Calculated properties

the gas-phase dissociative ionization e⁻ + Al(vinyl)Cl → AlCl + C2H3⁺ + 2 e⁻ was studied in r2SCAN-D4//ωB97X-D3(BJ) (remark: not checked against measurements), where its reaction threshold energy from thermochemistry at 0 K equals 10.67 eV.
ion-pair production in the gas phase (e + RuHCl → RuH⁺ + Cl⁻ + e) was studied in B2GP-PLYP-D3(BJ)//ωB97X-D3(BJ) (remark: not checked against measurements; a ground state's spin is unsure), where its reaction threshold energy from thermochemistry at 0 K equals 8.12 eV.
the gas-phase dissociative electron attachment e⁻ + Si(allyl)Cl3 → Si(allyl)Cl2 + Cl⁻ was studied in r2SCAN-D4//ωB97X-D3(BJ) (remark: not checked against measurements), where its reaction threshold energy from thermochemistry at 0 K equals 1.07 eV.
Within ωB97M-V//ωB97X-D3(BJ), ion-pair production in the gas phase (e + GeBrI → GeI⁺ + Br⁻ + e) (remark: not checked against measurements) is found to have a reaction threshold energy from thermochemistry at 0 K of 7.24 eV.
Within ωB97M-V//ωB97X-D3(BJ), dissociative electron capture by gaseous SnFBr2 to give SnFBr⁻ and atomic bromine (remark: not checked against measurements) is found to have a reaction threshold energy from thermochemistry at 0 K of -0.22 eV.
Within ωB97M-V//ωB97X-D3(BJ), the gas-phase dissociative ionization e⁻ + GeMe3(OiPr) → GeMe2(OiPr) + CH3⁺ + 2 e⁻ (remark: not checked against measurements) is found to have a reaction threshold energy from thermochemistry at 0 K of 13.14 eV.
Within CCSD(T)//ωB97X-D3(BJ), Cl atom loss on electron ionization of gaseous SnClI2 leaving a rearranged SnI2⁺ cation and 2 free electrons (remark: not checked against measurements) is found to have a reaction threshold energy from thermochemistry at 0 K of 10.81 eV.
the gas-phase ion-pair formation e⁻ + Hacnac → CH3NHC(CH2)CHC(O)CH3⁺ (rearranged) + H⁻ + e⁻ (parent molecule: 4-methylamino-3-penten-2-one) was studied in PBE0-D3(BJ)//ωB97X-D3(BJ) (remark: not checked against measurements), where its reaction threshold energy from thermochemistry at 0 K equals 10.12 eV.
Within B2GP-PLYP-D3(BJ)//ωB97X-D3(BJ), the gas-phase dissociative electron attachment e⁻ + SnMe3(CH2SiMe3) → SnMe2(CH2SiMe3) + CH3⁻ (remark: not checked against measurements) is found to have a reaction threshold energy from thermochemistry at 0 K of 2.96 eV.
Within B2GP-PLYP-D3(BJ)//ωB97X-D3(BJ), the gas-phase dissociative ionization e⁻ + HfCl2Br2 → HfCl2Br⁺ + Br + 2 e⁻ (remark: not checked against measurements) is found to have a reaction threshold energy from thermochemistry at 0 K of 12.28 eV.
the gas-phase DI channel e⁻ + BH(NH2)2 → 2e⁻ + B(NH2)2⁺ + H was studied in B2GP-PLYP-D3(BJ)//ωB97X-D3(BJ) (remark: not checked against measurements), where its reaction threshold energy from thermochemistry at 0 K equals 10.27 eV.
the gas-phase ion-pair formation e⁻ + ZnEt(NH2) → Zn(NH2)⁻ + C2H5⁺ + e⁻ was studied in CCSD(T)//ωB97X-D3(BJ) (remark: not checked against measurements), where its reaction threshold energy from thermochemistry at 0 K equals 9.98 eV.
dissociative electron attachment to gas-phase HfCl2Br yielding Cl⁻ and HfClBr was studied in CCSD(T)//ωB97X-D3(BJ) (remark: not checked against measurements), where its reaction threshold energy from thermochemistry at 0 K equals 1.58 eV.
Within PBE0-D3(BJ)//ωB97X-D3(BJ), ion-pair production in the gas phase (e + GeCl(NH2)3 → Ge(NH2)3⁺ + Cl⁻ + e) (remark: not checked against measurements) is found to have a reaction threshold energy from thermochemistry at 0 K of 6.76 eV.
Within ωB97M-V//ωB97X-D3(BJ), the gas-phase dissociative electron attachment e⁻ + Nb(NtBu)Br2 → NbBr2 + NtBu⁻ (remark: not checked against measurements) is found to have a reaction threshold energy from thermochemistry at 0 K of 5.02 eV.
Within r2SCAN-D4//ωB97X-D3(BJ), the gas-phase dissociative electron attachment e⁻ + Al(iPr) → Al⁻ + iPr (remark: not checked against measurements) is found to have a reaction threshold energy from thermochemistry at 0 K of 1.67 eV.